1. N_O in amorphous In-Ga-Zn-O (In:Ga:Zn = 2:1:1), EF − E_CBM = 0, vs. ½N2 and ½O2: HSE06 (relaxed in HSE06) (remark: a learned potential made the glass; not checked against measurements, and a related check on crystals missed) standard deviation over sites of the formation energy (charge +1) 0.41 eV, standard deviation over sites of the formation energy (charge 0) 0.21 eV, standard deviation over sites of the formation energy (charge -1) 0.26 eV
2. θ-Al2O3 (C2/m), vacancy of O next to interstitial H, charge -1, at a 3-fold site of O, Cs symmetry, local vibrational mode: the 3rd highest of 3, a bend or wag of H across its bonds to Al and Al: RPBE at r²SCAN's lattice harmonic wavenumber 1141 cm-1
3. planar-constrained hexagonal h-AlN with 8.33% of the cations replaced by B, on a wurtzite-phase (0001) template at -2% epitaxial strain, single quasirandom Al44B4N48 supercell: r²SCAN (remark: not checked against measurements) energy relative to the wurtzite film 521.0 meV per formula unit
4. Rh2Si (Pnma), (111) face, outer planes as cut: Rh/Rh/Rh/Rh at depths of 0.0/0.1/0.3/0.5 Å, axes: 5.5 × 3.9 × 7.4 Å: RPBE//rev-vdW-DF2 (remark: not checked against measurements) work function 4.14 eV
5. reaction CH2N* → CH2* + N* on Si-terminated ZrSi2(021) (axes c < a < b): RPBE//rev-vdW-DF2 activation barrier from the adsorbed reactant 0.81 eV
6. single gas-phase pair of neutral I and Ta atoms, lowest-energy state found, with respect to the isolated atoms: scalar-relativistic Hartree-Fock (remark: not checked against measurements) interaction energy (0.9 Å apart) 479.9 eV, interaction energy (1 Å apart) 310.9 eV
7. LaAl2Ge2 (P-3m1), r2SCAN structure: r²SCAN product ρλ of resistivity and mean free path (constant mean free path, along a) 13.4 ×10⁻¹⁶ Ω m², product ρλ of resistivity and mean free path (constant mean free path, along c) 72.9 ×10⁻¹⁶ Ω m², product ρλ of resistivity and mean free path (constant mean free path, from the conductivity's mean over directions) 18.4 ×10⁻¹⁶ Ω m²
8. gaseous AlF3(PMe3), name: trifluoro(trimethylphosphine)aluminium: ωB97M-V without VV10//ωB97X-D3(BJ) dipole moment 7.54 D
9. one F atom replacing one O atom in a-InGaZnO4 at a reduced density of 4.75 g/cm³, O site with Ga–O = 1.86 Å and Zn–O = 1.96, 2.00, 2.07 Å before defect formation: r²SCAN (remark: a learned potential made the glass; not checked against measurements; one site in one model; in a larger cell the conduction band may take its electrons) transition level below conduction band (+1/-1) -0.58 eV
10. pristine (111) facet of Cu, ordered monolayer of the phosphonic acid C12H24F3O3P (R-PO(OH)2 → RPO3H* + ½ H2, R = 12,12,12-trifluorododecyl), molecules packed at 3.64 per nm², 1 to a cell: BEEF-vdW on rev-vdW-DF2 geometries (remark: not checked against measurements) reaction energy per molecule (from the uncoated surface and the gas, negative if favourable) -1.54 eV, work function of the uncoated surface 4.99 eV
11. reaction of adsorbed ZnF with adsorbed H to form adsorbed Zn and adsorbed HF on Ir(111): harmonic transition-state theory on r²SCAN+rVV10//rev-vdW-DF2 (remark: the same calculation in rev-vdW-DF2 missed its lab check on barriers; the saddle is only one stage's, and another may be higher; DFT didn't follow the whole path) log10 of the forward rate constant in s⁻¹ (200 °C, per site at unit coverages) 2.3, log10 of the forward rate constant in s⁻¹ (300 °C, per site at unit coverages) 4.4, log10 of the forward rate constant in s⁻¹ (400 °C, per site at unit coverages) 5.9, log10 of the backward rate constant in s⁻¹ (300 °C, per site at unit coverages) 13.1
12. Cr3Si-type Mo3Sn, r2SCAN-relaxed structure: HSE06 + Boltzmann transport with a constant relaxation time (remark: the same calculation in r2SCAN missed its lab check on Hall coefficients for a constant mean free path; the mean Hall coefficient's sign depends on the scattering that is assumed) ordinary weak-field Hall coefficient at 295 K (negative if electron-like) 1.06 ×10⁻¹⁰ m³/C